r2SCAN predicts that O_i in a-In-Ga-O (In:Ga = 1:5) (at a site where it rests at charge 0 as a peroxide ion, with O bonded to Ga at 1.99 Å, Ga at 2.07 Å, and O bonded to Ga at 1.88 Å, Ga at 2.34 Å) (remark: a learned potential made the glass; not checked against measurements, and a related check on crystals missed; a single hole may be bound too weakly; one site in one model; a lower form of another sort isn't counted) has an effective correlation energy U of -0.15 eV. DD-r2SCAN predicts that Y incorporated on the La sublattice (Y<sub>La</sub>) in A-type lanthanum oxide (net spin 0 μB at charge 0 and 1 μB at charge -1) (remark: the host also self-traps holes; such values missed their lab check) has an E<sub>em</sub> for hole capture at q = -1 (vertical, if radiative) of 4.55 eV. transition-state theory on r2SCAN+rVV10 gives bis(ethylcyclopentadienyl)ruthenium adsorbed on a full inhibitor layer of butylamine (bound by BuNH2 → C4H10N* + ½ H2; 6.1 per nm²), less one molecule per cell, on clean (111) facet of Cu (1.48 nm² cell, gas at 10 Pa) (remark: not checked against measurements; with estimated vibrations) a common logarithm of the fraction of sites occupied by the intact molecule at equilibrium at 250 °C, disregarding reactions of -8.1. r2SCAN predicts that a Zn atom (bonded to 4 O; 3.07 Å from the defect) at an O vacancy holding one H (charge -1; as H on metal; the missing O was bonded to 1 In and 2 Zn; nearest metals Zn at 1.6 Å, Zn at 1.9 Å, In at 2.0 Å, Zn at 3.0 Å and Zn at 3.1 Å) in a-InGaZnO (In:Ga:Zn = 1:1:2) (remark: not checked against measurements; a learned potential made the glass; it may ionize in a larger cell; metals trap two of the electrons, and in HSE06 such forms are almost never as stable as charge +1; without the cell's charged background, about 0.2 eV higher per unit of positive charge; with the core hole its sign may differ) has a Zn 1s binding energy shift in the initial-state approximation, relative to the Zn mean in the pristine film of 0.32 eV and an initial-state Zn 1s core-level binding energy shift relative to the same atom in the defect-free structure of 0.03 eV. LAK on r2SCAN geometries predicts that a Ga atom (bonded to 4 O; 2.59 Å from the defect) at interstitial H (charge -1; as H on metal; nearest metals Zn at 1.6 Å, Ga at 2.6 Å, Zn at 2.6 Å, Zn at 3.0 Å and Ga at 3.1 Å) in a-Ga-Zn-O (cation ratio Ga:Zn = 1:1) (remark: such values missed their lab check; a learned potential made the glass; usually not the lowest form at this charge; the sign means little, as η is near 1) has a ⁷¹Ga quadrupolar coupling constant C_Q of -10.6 MHz. transition-state theory on r2SCAN+rVV10 gives aniline adsorbed on clean (10-10) facet of Ru (0.92 nm² cell) (remark: r2SCAN+rVV10's magnetism here may be an artefact) an Arrhenius activation energy of molecular desorption at 250 °C of 3.15 eV, a log10 of the desorption prefactor of the molecularly adsorbed species in s⁻¹ at 250 °C of 19.3, a log10(k<sub>des</sub>/s⁻¹) for molecular desorption at 150 °C of -18.2, a log10(k<sub>des</sub>/s⁻¹) for molecular desorption at 250 °C of -11.0, a log10(k<sub>des</sub>/s⁻¹) for molecular desorption at 350 °C of -6.2 and a log10(k<sub>des</sub>/s⁻¹) for molecular desorption at 450 °C of -2.7. r2SCAN gives an O atom (bonded to 3 In and 1 Ga; 2.91 Å from the defect) (the lower in shift of 2 such) at an O vacancy holding one H (charge +1; as H on metal; the missing O was bonded to 3 In and 1 Ga; nearest metals In at 2.0 Å, In at 2.2 Å, In at 2.3 Å, Ga at 2.9 Å and In at 3.7 Å) in amorphous In-Ga oxide (In:Ga = 3:1) (remark: not checked against measurements; a learned potential made the glass; without the cell's charged background, about 0.2 eV higher per unit of positive charge; with the core hole its sign may differ) an O 1s binding energy shift in the initial-state approximation, relative to the O mean in the pristine film of 0.03 eV and an initial-state O 1s core-level binding energy shift relative to the same atom in the defect-free structure of 0.27 eV. rev-vdW-DF2 on r2SCAN+rVV10 geometries predicts that single Mo atom on freestanding pristine monolayer 1H-MoSe<sub>2</sub> (remark: not checked against measurements; assumes that the spin changes freely; a lower state that displaces an atom of the sheet isn't counted) has a penetration barrier through the sheet from the most stable site of 1.30 eV. HSE06-D3//r2SCAN+rVV10 gives CO2 adsorbed on Si0.5Ge0.5(100), with OH on each dimer's Si and H on its Ge, on alternate sides of the row (coverage 0.82 per nm², reacted: 1 of its O on 1 Si, its C on 1 Ge, inserted into a surface bond, and in the surface 1 Ge-Si bond opened) (remark: not checked against measurements; one random arrangement of the alloy; other products may be lower) a reactive chemisorption energy, gas-phase reference (negative = exothermic) of -0.63 eV. r2SCAN+rVV10 predicts that TiO<sub>2</sub>:Al (rutile, 2 Al_Ti + 1 V_O in 8 f.u.) (lowest arrangement found, (100) film at -1% biaxial strain, space group P1) (remark: not checked against measurements) has a fractional contribution of oxygen to the valence band edge of 0.97, a fraction of Ti character at the bottom of the conduction band of 0.88 and a fraction of O character at the bottom of the conduction band of 0.09. ωB97M-V//r2SCAN+rVV10 gives the MeOH adsorbate on a clean GaN(10-10) surface (coverage 1.01 per nm², reacted: split into CH3O (on Ga) and H (on N), 1 O-H bond opened) (remark: not checked against measurements; other products may be lower) a reactive chemisorption energy, gas-phase reference (negative = exothermic) of -2.45 eV. rev-vdW-DF2//r2SCAN+rVV10 gives the reaction Al(OCH3)2* + F* → Al vacancy + AlF(OCH3)2(g) at a top Al atom (originally bonded to 3 F and 3 O) on fluorinated α-Al<sub>2</sub>O<sub>3</sub> (0001) surface with an F coverage of 10.2 nm⁻² (in a rebuilt form of the surface, 1.37 nm² cell) (remark: not checked against measurements; the starting site has a lower form; the surface has many rebuilt forms, and lower ones may exist) a desorption energy of the volatile etch product of 5.68 eV. r2SCAN predicts that a Ga atom (neighbours O at 1.81, 1.85 and 1.92 Å; nearest metal Ga at 3.10 Å; 1.89 Å from the defect) with the most spin in its sphere at an O vacancy (charge +1; the missing O was bonded to 1 In, 1 Ga and 2 Zn; nearest metals Ga at 1.9 Å, In at 2.2 Å, Zn at 2.4 Å, Zn at 2.6 Å and Ga at 3.4 Å) in amorphous InGaZnO4 (cooled at 270 K/ps) (remark: a learned potential made the glass; this form is never the stable one in HSE06) has a N<sub>s</sub>↑ − N<sub>s</sub>↓ in the atom's PAW sphere of 0.106 electrons, a p component of the local spin magnetization in the PAW sphere of 0.104 electrons and a d contribution to the atomic spin moment inside the PAW sphere of 0.005 electrons. PBEsol ΔSCF on r2SCAN+rVV10 geometries gives an N atom (in H3NSi3; bonded to 3 Si, and to Rh of the surface) of reacted trisilylamine (split into H3NSi3 (on Rh) and 6 × H (on Rh)) on bare Rh(111) (coverage 1.01 per nm²) (remark: not checked against measurements; other products may be lower) a nitrogen 1s core-electron binding energy shift (ΔCEBE) from N bonded to 3 Si in gaseous SiH<sub>3</sub>(NSi<sub>2</sub>H<sub>6</sub>), after addition of the work function of the surface without adsorbate of -1.46 eV. a collision-limit estimate on ωB97M(2)//PBE0-D3(BJ) predicts that the gas-phase reaction Rh(Me-amd)(CO)2 → Rh(Me-amd)(CO) + CO (Me-amd: N,N'-dimethylacetamidinato) (remark: not checked against measurements) has a log10 of the upper-bound first-order rate constant (s⁻¹) in the high-pressure limit at 200 °C of -6.3, a log10 of the upper-bound first-order rate constant (s⁻¹) in the high-pressure limit at 300 °C of -2.1 and a log10 of the upper-bound first-order rate constant (s⁻¹) in the high-pressure limit at 400 °C of 0.9. HSE06 on r2SCAN geometries predicts that an O atom (bonded to 1 In and 3 Zn at 1.92 to 2.27 Å) in a-InGaZnO (In:Ga:Zn = 2:1:3) (defect-free, quenched sample 1) (remark: such values missed their lab check; a learned potential made the glass) has a nuclear quadrupole coupling constant C_Q of ¹⁷O of -1.58 MHz.